Calculated properties

## amorphous In-Ga oxide (In:Ga = 3:1), O atom (bonded to 3 In and 1 Ga; 2.97 Å from the defect) at an O vacancy (charge 0; the missing O was bonded to 2 In and 1 Ga; nearest metals In at 1.9 Å, In at 2.1 Å, Ga at 2.1 Å, In at 3.4 Å and In at 3.5 Å)
HSE06 on r2SCAN geometries results
remark: such values missed their lab check; a learned potential made the glass; it may ionize in a larger cell
oxygen-17 quadrupolar coupling C_Q: -3.04 MHz